Relaxed structures from a DFT study of Rh on Al's site in GaAlSb2 (P-4m2)

They can include metastable forms and reference structures, such as a clean host or a free molecule. Learned potentials proposed many of the starting structures, and made any amorphous part.

A periodic cell (Al11Ga12RhSb24, charge -3, net moment 1 μB), relaxed in HSE06:
48
Lattice="-4.3383 -8.6766 -6.1288 4.3383 -8.6766 6.1288 -8.6766 4.3383 6.1288" pbc="T T T"
Al -6.461 -6.524 -3.129
Al -2.149 -10.725 -2.989
Sb -2.182 -12.981 -1.559
Sb -2.139 -8.475 -1.578
Sb -2.145 -4.529 -1.567
Sb -6.465 -8.645 -1.493
Sb -6.438 -4.385 -1.538
Ga -0.029 -17.289 0.023
Ga -0.044 -13.102 0.028
Ga -4.335 -13.021 0.01
Ga -4.233 -8.698 0.006
Ga -0.062 -8.713 0.007
Ga -8.67 -8.648 0.005
Ga -8.591 -4.28 0.02
Ga -4.24 -4.302 -0.001
Ga -0.067 -4.274 0.016
Sb 0.03 -10.9 1.521
Sb -4.332 -6.496 1.53
Sb 0.035 -6.498 1.499
Sb 0.087 -15.2 1.583
Sb -4.336 -10.873 1.567
Sb -8.665 -6.483 1.553
Sb -8.716 -2.185 1.6
Sb -4.295 -2.138 1.566
Sb 0.052 -2.108 1.554
Al -2.135 -6.495 3.04
Rh -10.83 -2.159 2.992
Al -6.509 -2.144 3.033
Al 2.151 -10.968 3.13
Al -6.502 -10.872 3.111
Al -2.128 -10.887 3.071
Al -6.486 -6.515 3.097
Al 2.16 -6.505 3.074
Al -2.119 -2.123 3.088
Sb -6.488 -13.038 4.649
Sb -6.507 -8.69 4.637
Sb -2.143 -8.671 4.562
Sb 2.175 -8.714 4.561
Sb -6.527 -4.316 4.607
Sb -2.173 -4.329 4.602
Sb -6.531 0.001 4.627
Ga 0.018 -8.679 6.12
Ga -4.359 -4.36 6.145
Ga -4.289 -8.762 6.153
Sb -4.367 -6.548 7.666
Sb -0.024 -6.517 7.665
Sb -4.328 -2.167 7.664
Al -2.195 -6.509 9.211

A periodic cell (Al11Ga12RhSb24, net moment 2 μB), relaxed in HSE06:
48
Lattice="-4.3383 -8.6766 -6.1288 4.3383 -8.6766 6.1288 -8.6766 4.3383 6.1288" pbc="T T T"
Al -6.488 -6.505 -3.081
Sb -2.168 -12.979 -1.536
Sb -6.507 -8.662 -1.53
Sb -2.177 -8.556 -1.527
Sb -2.183 -4.459 -1.525
Sb -6.512 -4.341 -1.53
Ga 0.001 -13.034 0
Ga -4.34 -8.67 0.01
Ga -0.01 -8.666 -0.001
Ga -8.679 -4.318 0.003
Ga -4.345 -4.345 0.005
Ga -0.006 -4.347 -0.009
Sb -4.331 -10.854 1.526
Sb -0.005 -10.86 1.512
Sb -8.675 -6.496 1.521
Sb -4.352 -6.505 1.541
Sb 0.006 -6.507 1.542
Sb -4.335 -2.165 1.53
Sb -0.013 -2.152 1.514
Sb 0.075 -15.18 1.585
Sb -8.743 -2.166 1.575
Al -10.85 -6.437 3.041
Al -6.526 -2.171 3.048
Al -6.505 -10.842 3.063
Al -2.161 -10.849 3.067
Al -6.518 -6.501 3.079
Al -2.173 -6.5 3.066
Al 2.171 -6.507 3.069
Rh -10.839 -2.166 3.067
Al -2.17 -2.16 3.073
Sb -6.502 -13.014 4.595
Sb -6.51 -8.679 4.601
Sb -2.167 -8.675 4.593
Sb 2.177 -8.715 4.599
Sb -6.514 -4.328 4.603
Sb -2.175 -4.336 4.601
Sb -6.511 -0.002 4.593
Ga -8.666 -12.996 6.127
Ga -4.336 -8.699 6.126
Ga 0.002 -8.684 6.122
Ga -4.347 -4.336 6.133
Ga -0.001 -4.337 6.123
Ga -4.344 0.004 6.124
Sb -4.329 -6.523 7.647
Sb 0.007 -6.511 7.646
Sb -4.341 -2.164 7.656
Al -6.505 -6.579 9.167
Al -2.162 -6.511 9.19

A periodic cell (Al11Ga12RhSb24, charge -2), relaxed in HSE06:
48
Lattice="-4.3383 -8.6766 -6.1288 4.3383 -8.6766 6.1288 -8.6766 4.3383 6.1288" pbc="T T T"
Al -6.479 -6.525 -3.127
Sb -2.181 -12.934 -1.573
Sb -6.447 -4.382 -1.55
Sb -6.473 -8.646 -1.499
Sb -2.112 -8.409 -1.528
Sb -2.193 -4.595 -1.5
Ga 0.001 -17.289 0.015
Ga -0.046 -13.075 0.004
Ga -4.33 -13.009 0.002
Ga -8.676 -8.66 0.003
Ga -4.255 -8.659 0.012
Ga -0.014 -8.683 0.035
Ga -8.596 -4.299 -0.01
Ga -4.299 -4.313 0.04
Ga -0.048 -4.319 0.015
Sb -4.322 -10.854 1.544
Sb 0.021 -10.893 1.512
Sb -8.656 -6.482 1.536
Sb 0.037 -2.12 1.526
Sb 0.06 -15.17 1.578
Sb -4.347 -6.494 1.567
Sb 0.041 -6.499 1.552
Sb -8.703 -2.218 1.588
Sb -4.291 -2.132 1.567
Rh -10.835 -2.151 2.993
Al -6.504 -2.157 3.03
Al 2.16 -11.027 3.094
Al -6.494 -10.862 3.088
Al -2.13 -10.876 3.07
Al -6.505 -6.514 3.114
Al -2.146 -6.499 3.066
Al 2.18 -6.507 3.098
Al -10.822 -6.33 3.089
Al -2.118 -2.132 3.089
Sb -6.481 -13.033 4.625
Sb 2.199 -8.755 4.57
Sb -6.51 -8.698 4.633
Sb -2.149 -8.68 4.581
Sb -6.516 -4.315 4.611
Sb -2.172 -4.328 4.609
Sb -6.528 -0.006 4.614
Ga -4.305 -8.771 6.149
Ga 0.028 -8.683 6.114
Ga -4.355 -4.359 6.149
Sb -4.356 -6.562 7.657
Sb -0.018 -6.514 7.651
Sb -4.33 -2.169 7.666
Al -2.187 -6.515 9.2

A periodic cell (Al11Ga12RhSb24, charge +2), relaxed in DD-RSH-CAM:
48
Lattice="-4.3383 -8.6766 -6.1288 4.3383 -8.6766 6.1288 -8.6766 4.3383 6.1288" pbc="T T T"
Al -6.453 -6.488 -3.015
Rh -2.147 -6.508 -2.932
Sb -6.514 -8.678 -1.551
Sb -2.192 -8.698 -1.617
Sb -2.202 -4.337 -1.602
Sb -2.141 -13.031 -1.488
Sb -6.55 -4.301 -1.502
Ga -4.335 -13.013 -0.003
Ga -4.36 -8.663 -0.021
Ga -8.746 -4.354 0.013
Ga -4.369 -4.354 -0.013
Ga -12.961 -4.35 0.012
Sb -4.314 -10.842 1.51
Sb -0.014 -10.828 1.539
Sb -8.673 -6.526 1.514
Sb -4.33 -6.511 1.521
Sb -0.014 -6.523 1.539
Sb -4.387 -2.176 1.53
Sb -0.051 -2.187 1.51
Sb -8.859 -2.16 1.614
Sb 0.198 -15.178 1.657
Al -6.496 -10.824 3.033
Al -10.861 -6.578 2.985
Al -6.508 -6.495 3.044
Al -2.18 -10.821 3.079
Al -2.18 -6.509 3.077
Al -6.573 -2.187 3.088
Al -2.209 -2.179 3.063
Sb -6.509 -12.996 4.56
Sb -6.496 -8.67 4.572
Sb -2.182 -8.675 4.629
Sb -6.498 -4.352 4.597
Sb -2.161 -4.341 4.589
Sb -6.506 0 4.581
Sb 2.181 -8.656 4.655
Ga -8.613 -8.651 6.143
Ga -0.007 -8.678 6.146
Ga -4.375 -8.649 6.137
Ga -8.686 -4.32 6.08
Ga -4.32 -4.328 6.12
Ga -8.681 -0.044 6.081
Ga -4.341 -0.023 6.112
Sb -4.297 -6.495 7.664
Sb 0.066 -6.501 7.661
Sb -4.338 -2.172 7.658
Al -6.485 -6.441 9.138
Al -2.117 -6.512 9.185
Al -6.502 -2.169 9.176

A periodic cell (Al11Ga12RhSb24, charge +1, net moment 1 μB), relaxed in DD-RSH-CAM:
48
Lattice="-4.3383 -8.6766 -6.1288 4.3383 -8.6766 6.1288 -8.6766 4.3383 6.1288" pbc="T T T"
Ga -4.319 -8.647 -6.098
Al -6.567 -6.488 -3.039
Sb -6.516 -8.677 -1.557
Sb -2.172 -8.624 -1.641
Sb -2.191 -4.411 -1.632
Sb -2.153 -13.012 -1.511
Sb -6.554 -4.307 -1.514
Ga 0.022 -13.023 0.033
Ga -4.338 -8.652 -0.047
Ga -4.349 -4.366 -0.043
Ga -8.712 -4.321 0.057
Sb -4.329 -10.83 1.5
Sb -0.036 -10.829 1.516
Sb -8.648 -6.524 1.529
Sb -4.339 -6.512 1.519
Sb -0.016 -6.52 1.533
Sb -4.299 -2.185 1.497
Sb -0.013 -2.183 1.483
Sb 0.036 -15.173 1.69
Sb -8.701 -2.168 1.684
Al -10.844 -6.534 2.991
Al -6.491 -10.827 3.059
Al -2.19 -10.823 3.071
Al -6.494 -6.514 3.08
Al -2.183 -6.512 3.07
Rh -10.837 -2.17 3.061
Al -6.438 -2.19 3.071
Al -2.154 -2.176 3.052
Sb -6.502 -12.985 4.612
Sb -6.499 -8.685 4.621
Sb -2.191 -8.677 4.624
Sb 2.169 -8.672 4.632
Sb -6.481 -4.347 4.603
Sb -2.167 -4.339 4.583
Sb -6.489 -0.01 4.587
Ga -0.013 -8.672 6.137
Ga -8.69 -4.314 6.07
Ga -4.318 -4.335 6.138
Ga -0.005 -4.33 6.119
Ga -8.69 -0.046 6.063
Ga -4.33 -0.02 6.128
Ga -4.356 -8.688 6.186
Sb -4.323 -6.503 7.681
Sb -0.026 -6.495 7.656
Sb -4.333 -2.172 7.674
Al -6.522 -6.481 9.142
Al -2.166 -6.496 9.224
Al -6.513 -2.17 9.179

A periodic cell (Al11Ga12RhSb24), relaxed in DD-RSH-CAM:
48
Lattice="-4.3383 -8.6766 -6.1288 4.3383 -8.6766 6.1288 -8.6766 4.3383 6.1288" pbc="T T T"
Ga -4.346 -8.613 -6.06
Al -6.711 -6.486 -3.02
Sb -2.164 -8.478 -1.73
Sb -2.189 -4.554 -1.725
Sb -6.517 -8.681 -1.55
Sb -2.156 -12.989 -1.518
Sb -6.566 -4.305 -1.506
Ga -4.292 -8.633 -0.086
Ga -4.308 -4.392 -0.094
Ga -8.657 -8.694 0.026
Ga -0.007 -13.056 0.075
Ga -8.686 -4.282 0.122
Sb -4.206 -2.204 1.449
Sb -4.341 -10.809 1.489
Sb -0.055 -10.815 1.493
Sb -4.348 -6.511 1.517
Sb -0.012 -6.519 1.525
Sb 0.03 -2.195 1.457
Sb -8.626 -6.521 1.557
Sb -0.141 -15.175 1.751
Sb -8.533 -2.168 1.776
Rh -10.846 -2.17 2.79
Al 2.115 -10.877 3.032
Al -10.83 -6.475 3.014
Al -2.098 -2.17 3.037
Al -6.482 -10.83 3.089
Al -2.201 -10.827 3.065
Al -6.476 -6.529 3.119
Al -2.183 -6.515 3.06
Al 2.155 -6.505 3.063
Al -6.275 -2.191 3.08
Sb -2.208 -8.677 4.62
Sb 2.168 -8.691 4.616
Sb -6.465 -4.341 4.618
Sb -2.175 -4.335 4.574
Sb -6.474 -0.018 4.603
Sb -6.496 -12.975 4.668
Sb -6.499 -8.699 4.673
Ga -8.724 -4.298 6.035
Ga -8.727 -0.061 6.024
Ga -0.018 -8.67 6.122
Ga -0.014 -4.321 6.116
Ga -4.339 -8.729 6.245
Ga -4.312 -4.344 6.161
Sb -0.122 -6.491 7.647
Sb -4.355 -6.509 7.705
Sb -4.328 -2.175 7.696
Al -2.216 -6.483 9.267

A periodic cell (Al11Ga12RhSb24, charge -1, net moment 1 μB), relaxed in DD-RSH-CAM:
48
Lattice="-4.3383 -8.6766 -6.1288 4.3383 -8.6766 6.1288 -8.6766 4.3383 6.1288" pbc="T T T"
Al -6.628 -6.498 -3.068
Sb -2.182 -12.955 -1.556
Sb -2.169 -8.443 -1.595
Sb -2.174 -4.566 -1.636
Sb -6.504 -8.659 -1.526
Sb -6.532 -4.333 -1.521
Ga -0.04 -4.359 -0.052
Ga -0.021 -17.287 0.043
Ga -0.044 -13.054 0.029
Ga -8.669 -8.657 0.022
Ga -4.293 -8.667 -0.019
Ga -0.046 -8.665 -0.025
Ga -4.303 -4.375 -0.049
Ga -8.658 -4.262 0.084
Sb -4.349 -10.841 1.535
Sb -0.022 -10.849 1.509
Sb -4.36 -6.508 1.545
Sb 0.011 -6.505 1.532
Sb -4.24 -2.183 1.489
Sb 0.026 -2.155 1.493
Sb -0.096 -15.151 1.646
Sb -8.655 -6.483 1.563
Sb -8.598 -2.125 1.682
Rh -10.862 -2.172 2.871
Al -6.373 -2.168 3.049
Al 2.135 -10.944 3.058
Al -6.5 -10.836 3.102
Al -2.174 -10.847 3.066
Al -6.498 -6.51 3.123
Al -2.168 -6.492 3.051
Al 2.159 -6.497 3.078
Al -10.843 -6.388 3.066
Al -2.116 -2.149 3.062
Sb -2.175 -8.662 4.576
Sb 2.174 -8.716 4.585
Sb -6.501 -4.315 4.616
Sb -2.183 -4.325 4.589
Sb -6.491 -0.004 4.602
Sb -6.497 -12.993 4.657
Sb -6.509 -8.684 4.656
Ga -0.005 -8.676 6.112
Ga -0.011 -4.326 6.123
Ga -4.306 -8.719 6.179
Ga -4.342 -4.33 6.156
Sb -0.092 -6.503 7.649
Sb -4.359 -6.514 7.679
Sb -4.335 -2.153 7.689
Al -2.214 -6.486 9.239

A periodic cell (Al11Ga12RhSb24, charge -4), relaxed in DD-RSH-CAM:
48
Lattice="-4.3383 -8.6766 -6.1288 4.3383 -8.6766 6.1288 -8.6766 4.3383 6.1288" pbc="T T T"
Al -6.434 -6.522 -3.171
Al -2.193 -10.777 -2.976
Sb -2.224 -13.023 -1.575
Sb -2.168 -8.532 -1.633
Sb -2.149 -4.483 -1.648
Sb -6.449 -4.391 -1.565
Sb -6.484 -8.631 -1.513
Ga -0.081 -17.268 0.01
Ga -0.073 -13.149 0.013
Ga -4.239 -8.72 -0.02
Ga -0.108 -8.747 -0.027
Ga -8.691 -8.625 -0.007
Ga -4.227 -4.292 -0.048
Ga -8.6 -4.248 0.026
Ga -0.111 -4.234 -0.011
Sb 0.006 -6.49 1.429
Sb -0.002 -10.929 1.507
Sb -4.346 -6.495 1.492
Sb 0.162 -15.215 1.601
Sb -4.372 -10.884 1.567
Sb -8.708 -6.469 1.558
Sb -8.804 -2.165 1.628
Sb -4.335 -2.133 1.557
Sb 0.019 -2.091 1.562
Al -2.145 -6.49 2.996
Al 2.118 -6.502 3.021
Rh -10.839 -2.175 3.045
Al -6.559 -2.128 3.007
Al -6.529 -10.875 3.117
Al -2.151 -10.895 3.052
Al 2.102 -10.918 3.129
Al -6.504 -6.512 3.064
Al -2.158 -2.109 3.075
Sb -2.166 -8.663 4.518
Sb 2.119 -8.677 4.526
Sb -6.516 -13.043 4.649
Sb -6.523 -8.675 4.617
Sb -6.559 -4.31 4.572
Sb -2.202 -4.33 4.572
Sb -6.557 0.011 4.609
Ga -0.021 -8.669 6.106
Ga -4.391 -4.36 6.124
Ga -0.034 -4.359 6.133
Ga -4.298 -8.767 6.151
Sb -4.342 -2.16 7.649
Sb -4.411 -6.537 7.663
Sb -0.047 -6.522 7.676
Al -2.231 -6.498 9.199

A periodic cell (Al11Ga12RhSb24, charge -3, net moment 1 μB), relaxed in DD-RSH-CAM:
48
Lattice="-4.3383 -8.6766 -6.1288 4.3383 -8.6766 6.1288 -8.6766 4.3383 6.1288" pbc="T T T"
Al -6.465 -6.526 -3.131
Al -2.146 -10.725 -2.98
Sb -2.181 -12.983 -1.566
Sb -2.137 -8.474 -1.587
Sb -2.144 -4.53 -1.573
Sb -6.462 -8.645 -1.497
Sb -6.437 -4.386 -1.544
Ga -0.031 -17.291 0.022
Ga -0.045 -13.102 0.027
Ga -4.334 -13.021 0.01
Ga -4.228 -8.701 0.005
Ga -0.065 -8.717 0.006
Ga -8.669 -8.647 0.005
Ga -8.589 -4.281 0.02
Ga -4.237 -4.298 -0.002
Ga -0.071 -4.269 0.017
Sb 0.033 -10.9 1.529
Sb -4.332 -6.496 1.532
Sb 0.034 -6.497 1.5
Sb 0.08 -15.202 1.586
Sb -4.339 -10.872 1.574
Sb -8.667 -6.483 1.56
Sb -8.708 -2.186 1.605
Sb -4.293 -2.137 1.575
Sb 0.058 -2.108 1.564
Al -2.135 -6.493 3.038
Rh -10.83 -2.157 2.976
Al -6.505 -2.143 3.035
Al 2.151 -10.969 3.138
Al -6.504 -10.873 3.114
Al -2.128 -10.887 3.071
Al -6.487 -6.514 3.097
Al 2.16 -6.505 3.072
Al -2.116 -2.123 3.088
Sb -6.489 -13.041 4.646
Sb -6.507 -8.689 4.633
Sb -2.144 -8.67 4.556
Sb 2.175 -8.712 4.552
Sb -6.529 -4.316 4.603
Sb -2.172 -4.329 4.596
Sb -6.534 0.002 4.624
Ga 0.018 -8.679 6.119
Ga -4.359 -4.361 6.144
Ga -4.288 -8.762 6.155
Sb -4.373 -6.548 7.673
Sb -0.028 -6.518 7.672
Sb -4.327 -2.166 7.669
Al -2.199 -6.51 9.21

A periodic cell (Al11Ga12RhSb24, net moment 2 μB), relaxed in DD-RSH-CAM:
48
Lattice="-4.3383 -8.6766 -6.1288 4.3383 -8.6766 6.1288 -8.6766 4.3383 6.1288" pbc="T T T"
Al -6.485 -6.506 -3.09
Rh -2.162 -6.502 -3.043
Sb -2.169 -12.981 -1.543
Sb -6.507 -8.659 -1.537
Sb -2.177 -8.572 -1.529
Sb -2.182 -4.439 -1.525
Sb -6.512 -4.345 -1.54
Ga -0.003 -13.04 0
Ga -4.341 -8.672 0.01
Ga -0.009 -8.669 0
Ga -8.675 -4.313 0.003
Ga -4.347 -4.343 0.005
Sb -4.332 -10.855 1.534
Sb -0.007 -10.863 1.516
Sb -8.675 -6.494 1.526
Sb -4.353 -6.505 1.547
Sb 0.007 -6.506 1.547
Sb -4.332 -2.164 1.537
Sb -0.013 -2.149 1.519
Sb 0.08 -15.182 1.592
Sb -8.748 -2.165 1.584
Al -10.85 -6.443 3.038
Al -6.527 -2.171 3.041
Al -6.505 -10.842 3.065
Al -2.161 -10.85 3.067
Al -6.519 -6.501 3.08
Al -2.173 -6.499 3.064
Al 2.171 -6.507 3.068
Al -2.168 -2.16 3.074
Sb -6.502 -13.015 4.591
Sb -6.51 -8.679 4.597
Sb -2.166 -8.674 4.584
Sb 2.175 -8.714 4.591
Sb -6.514 -4.326 4.596
Sb -2.176 -4.336 4.596
Sb -6.51 -0.004 4.585
Ga -8.67 -12.991 6.126
Ga -4.333 -8.703 6.125
Ga 0.002 -8.684 6.121
Ga -4.348 -4.336 6.133
Ga 0 -4.338 6.123
Ga -8.679 -0.007 6.12
Ga -4.343 0.004 6.124
Sb -4.33 -6.525 7.651
Sb 0.005 -6.512 7.653
Sb -4.34 -2.164 7.663
Al -6.506 -6.573 9.163
Al -2.163 -6.51 9.189

A periodic cell (Al11Ga12RhSb24, charge -2), relaxed in DD-RSH-CAM:
48
Lattice="-4.3383 -8.6766 -6.1288 4.3383 -8.6766 6.1288 -8.6766 4.3383 6.1288" pbc="T T T"
Al -6.48 -6.527 -3.13
Sb -2.181 -12.929 -1.584
Sb -6.445 -4.383 -1.558
Sb -6.472 -8.645 -1.504
Sb -2.111 -8.4 -1.534
Sb -2.193 -4.603 -1.504
Ga -0.001 -17.287 0.015
Ga -0.049 -13.078 0.003
Ga -4.328 -13.01 0.001
Ga -8.677 -8.66 0.003
Ga -4.253 -8.66 0.01
Ga -0.015 -8.685 0.035
Ga -8.594 -4.297 -0.01
Ga -4.299 -4.311 0.041
Ga -0.049 -4.317 0.015
Sb 0.023 -10.894 1.518
Sb -8.657 -6.481 1.542
Sb 0.041 -2.119 1.533
Sb 0.063 -15.171 1.586
Sb -4.323 -10.853 1.55
Sb -4.348 -6.495 1.571
Sb 0.042 -6.499 1.555
Sb -8.705 -2.219 1.598
Sb -4.289 -2.131 1.574
Rh -10.835 -2.15 2.989
Al -6.503 -2.156 3.028
Al 2.158 -11.035 3.1
Al -6.494 -10.863 3.09
Al -2.13 -10.875 3.069
Al -6.506 -6.515 3.115
Al -2.146 -6.498 3.065
Al 2.18 -6.507 3.099
Al -10.82 -6.321 3.093
Al -2.115 -2.132 3.089
Sb -6.481 -13.035 4.621
Sb 2.2 -8.759 4.559
Sb -6.51 -8.698 4.63
Sb -2.15 -8.679 4.574
Sb -6.517 -4.314 4.604
Sb -2.172 -4.328 4.604
Sb -6.528 -0.005 4.608
Ga 0.029 -8.682 6.112
Ga -4.356 -4.36 6.149
Ga -4.304 -8.774 6.152
Sb -4.36 -6.563 7.664
Sb -0.021 -6.514 7.657
Sb -4.33 -2.169 7.673
Al -2.19 -6.515 9.2

A periodic cell (Al11Ga12RhSb24, charge -2, net moment 2 μB), relaxed in DD-RSH-CAM with forces of up to 0.10 eV/Å left:
48
Lattice="-4.3383 -8.6766 -6.1288 4.3383 -8.6766 6.1288 -8.6766 4.3383 6.1288" pbc="T T T"
Al -6.568 -6.513 -3.081
Al -2.142 -10.772 -2.996
Sb -2.138 -8.522 -1.616
Sb -2.134 -4.489 -1.617
Sb -2.164 -13.001 -1.549
Sb -6.482 -8.661 -1.511
Sb -6.475 -4.355 -1.528
Ga -0.021 -17.311 0.038
Ga -0.031 -13.069 0.044
Ga -4.328 -13.015 0.01
Ga -8.663 -8.664 0.018
Ga -4.246 -8.676 -0.026
Ga -0.055 -8.697 -0.011
Ga -4.243 -4.326 -0.033
Ga -0.05 -4.302 -0.013
Ga -8.619 -4.29 0.052
Sb 0.022 -10.867 1.541
Sb -4.329 -10.843 1.544
Sb -4.323 -6.5 1.531
Sb 0.014 -6.498 1.512
Sb -4.25 -2.164 1.538
Sb 0.066 -2.146 1.548
Sb -0.065 -15.195 1.598
Sb -8.66 -6.5 1.565
Sb -8.6 -2.178 1.64
Rh -10.852 -2.167 2.897
Al -6.492 -10.855 3.094
Al -2.145 -10.866 3.071
Al 2.155 -10.919 3.13
Al -6.482 -6.523 3.097
Al -2.145 -6.5 3.061
Al 2.161 -6.506 3.07
Al -6.409 -2.163 3.06
Al -2.1 -2.141 3.079
Sb -6.49 -13.012 4.645
Sb -6.5 -8.694 4.643
Sb -2.155 -8.676 4.582
Sb 2.181 -8.691 4.572
Sb -6.508 -4.333 4.608
Sb -2.163 -4.329 4.598
Sb -6.502 -0.005 4.616
Ga 0.02 -8.677 6.125
Ga -4.342 -4.359 6.15
Ga -4.296 -8.747 6.183
Sb -4.369 -6.532 7.683
Sb -0.068 -6.513 7.672
Sb -4.327 -2.173 7.677
Al -2.211 -6.502 9.228

A periodic cell (Al11Ga12RhSb24, charge -1, net moment 3 μB), relaxed in DD-RSH-CAM:
48
Lattice="-4.3383 -8.6766 -6.1288 4.3383 -8.6766 6.1288 -8.6766 4.3383 6.1288" pbc="T T T"
Al -2.17 -10.838 -3.052
Al -6.475 -6.504 -3.094
Rh -2.16 -6.5 -3.023
Sb -2.177 -8.648 -1.571
Sb -2.167 -4.362 -1.563
Sb -2.167 -13.019 -1.537
Sb -6.5 -8.66 -1.535
Sb -6.506 -4.349 -1.535
Ga -0.008 -17.321 0.016
Ga -0.005 -13.056 0.021
Ga -4.312 -8.693 -0.006
Ga -0.039 -8.696 -0.018
Ga -8.668 -4.305 0.018
Ga -4.313 -4.321 -0.015
Ga -0.032 -4.315 -0.009
Sb -4.343 -10.858 1.543
Sb 0.005 -10.862 1.527
Sb -8.68 -6.5 1.53
Sb -4.341 -6.503 1.515
Sb 0.001 -6.509 1.509
Sb -4.339 -2.165 1.545
Sb 0.006 -2.15 1.534
Sb 0.084 -15.193 1.585
Sb -8.743 -2.164 1.578
Al -2.166 -6.502 3.047
Al -6.535 -2.163 3.045
Al -2.159 -10.855 3.068
Al 2.165 -10.853 3.074
Al -6.512 -10.847 3.08
Al -6.505 -6.504 3.064
Al 2.158 -6.506 3.054
Al -2.162 -2.152 3.068
Sb -6.508 -13.019 4.604
Sb -6.51 -8.671 4.6
Sb -2.166 -8.671 4.58
Sb 2.168 -8.674 4.59
Sb -6.519 -4.329 4.59
Sb -2.173 -4.335 4.585
Sb -6.522 -0.001 4.593
Ga -4.329 -8.708 6.141
Ga -0.001 -8.681 6.128
Ga -4.347 -4.342 6.127
Ga -0.002 -4.343 6.128
Ga -4.342 0.01 6.121
Sb -4.343 -6.517 7.657
Sb -0.001 -6.511 7.662
Sb -4.338 -2.165 7.656
Al -2.173 -6.506 9.197

A periodic cell (Al11Ga12RhSb24, charge -1, net moment 3 μB), relaxed in HSE06:
48
Lattice="-4.3383 -8.6766 -6.1288 4.3383 -8.6766 6.1288 -8.6766 4.3383 6.1288" pbc="T T T"
Al -6.469 -6.504 -3.086
Al -2.168 -10.827 -3.049
Rh -2.161 -6.501 -3.033
Sb -2.173 -8.63 -1.571
Sb -2.17 -4.38 -1.565
Sb -2.169 -13.016 -1.531
Sb -6.501 -8.667 -1.532
Sb -6.501 -4.342 -1.53
Ga -0.006 -17.322 0.022
Ga -0.002 -13.055 0.02
Ga -8.68 -8.667 -0.006
Ga -4.31 -8.686 -0.011
Ga -0.039 -8.696 -0.016
Ga -8.67 -4.303 0.016
Ga -4.31 -4.327 -0.013
Ga -0.034 -4.314 -0.013
Sb -4.344 -10.852 1.532
Sb 0.005 -10.866 1.526
Sb -8.681 -6.497 1.525
Sb -4.336 -6.507 1.516
Sb 0 -6.505 1.502
Sb -4.346 -2.162 1.535
Sb 0.009 -2.152 1.533
Sb 0.089 -15.189 1.584
Sb -8.75 -2.169 1.578
Al -6.538 -2.162 3.049
Al -2.163 -10.853 3.065
Al 2.166 -10.864 3.076
Al -6.51 -10.849 3.078
Al -6.505 -6.507 3.062
Al -2.162 -6.503 3.051
Al 2.157 -6.506 3.056
Al -2.166 -2.156 3.063
Sb -6.511 -13.018 4.609
Sb -6.508 -8.674 4.602
Sb -2.173 -8.673 4.587
Sb 2.173 -8.677 4.595
Sb -6.523 -4.334 4.592
Sb -2.172 -4.334 4.591
Sb -6.521 0.003 4.598
Ga -4.333 -8.71 6.146
Ga -0.002 -8.678 6.125
Ga -4.349 -4.341 6.125
Ga -0.002 -4.344 6.132
Sb -4.344 -6.514 7.652
Sb 0.005 -6.514 7.662
Sb -4.338 -2.167 7.654
Al -2.174 -6.504 9.196
